First-principles data

[r2SCAN+rVV10] ordered Rb1.5K0.5CuP (space group Pm), neutral V(Rb) (site 3 of 3), 32-atom simulation cell: calculated widest gap near the Fermi level = 1.251 eV, calculated gap between filled and empty levels = 0.000 eV
[r2SCAN+D3(BJ)] 4Hb-TaSe2 (space group P6_3/mmc), S(Se) (site 2 of 2), 1 out of 32: lattice constant a = 3.465 Å, lattice constant c = 25.16 Å, change in volume per atom = -0.327 %
[LDA] Ga3NAs2 (space group Pmm2), neutral As vacancy (site 1 of 3), 24-atom cell, from the pure elements (remark: doubtful: it includes the strain energy of another functional's geometry): formation energy = 2.4 eV
[GGA-PBEsol] Ru3Co5Si8 (space group R3), Ga(Co) (next to 7 Si), 1 out of 10: lattice constant a = 6.416 Å, lattice constant c = 15.76 Å, mean distance from the doped site to its 7 nearest neighbours = 2.573 Å, change in volume per atom = 1.624 %
[r²SCAN] Ag2Au6Ga2Sb (space group Cm) (remark: doubtful: it relaxed to a cell whose proportions differ from the given one's by over 8%): volume = 19 Å³/atom
[HSE] tetragonal SrHfO3 (space group I4/mcm), Au(Hf), 1 out of 8 (remark: doubtful: it includes the strain energy of another functional's geometry): substitution energy = 13.0 eV
[r²SCAN] Hf4Ru7Si6 (space group Im-3m), neutral Hf vacancy, 34-atom cell: mean outward shift of the defect site's first shell of neighbours = -0.070 Å, largest shift of a host atom = 0.146 Å
[r²SCAN] orthorhombic Cu2GeSe3 (space group Imm2), Mo(Cu), with 10% molybdenum: lattice constant a = 4.049 Å, lattice constant b = 11.81 Å, lattice constant c = 5.534 Å, mean distance from the doped site to its 4 nearest neighbours = 2.402 Å, change in volume per atom = 2.264 %
[r2SCAN+rVV10] PdGeS2Se (space group C2/m): calculated widest gap near the Fermi level = 1.240 eV, calculated gap between filled and empty levels = 1.240 eV
[M06-2X] InSb2O4Br (space group P4/mmm): calculated widest gap near the Fermi level = 4.357 eV, calculated gap between filled and empty levels = 4.357 eV
[LDA] Mg4AuCu (space group I422), Mn substituting for Cu, 1 in 4 (remark: doubtful: it includes the strain energy of another functional's geometry): substitution energy = 1.7 eV
[r²SCAN] SrCaAl4O8 (space group Imm2), N substituting for O (site 1 of 3), 1 in 24: lattice constant a = 7.986 Å, lattice constant b = 8.970 Å, lattice constant c = 4.989 Å, mean distance from the doped site to its 2 nearest neighbours = 1.857 Å, change in volume per atom = 0.496 %